DFT results

When an O atom (bonded to 2 In and 1 Ga; 2.72 Å from the defect) at an O vacancy holding two H (charge 0; as two H on metals; the missing O was bonded to 4 In; nearest metals In at 2.1 Å, In at 2.3 Å, In at 2.3 Å, In at 2.5 Å and Zn at 3.5 Å) in a-InGaZnO₄ (low density, 5.53 g/cc) is calculated with r2SCAN (remark: such values missed their lab check; a learned potential made the glass; the structure isn't a minimum in HSE06), the quadrupole coupling C_Q of ¹⁷O is 5.27 MHz and the field-gradient asymmetry η is 0.19.